First-principles data

Formula, Space group, Functional, Remark, Net moment [μB per atom]
Ni2LaP2, I4/mmm, DFT-PBEsol, -, 0.0
Na2PdBr6, P21/c, r²SCAN+rVV10, -, 0.0
Mn3Cu3Te8, R-3m, DFT-r2SCAN, -, 0.7
B20 CoSi, P213, DFT-PBEsol, -, 0.0
Sn2Cd2As3P, C2, DFT-r2SCAN, -, 0.0
Ga4Mn3, C2/m, DFT-r2SCAN, the magnetic order is undecided, 0.0
Mn5CaI12, C2/m, r²SCAN+U+rVV10, the magnetic order is undecided, 0.3
WCa2O5, P21/c, r²SCAN+U, -, 0.0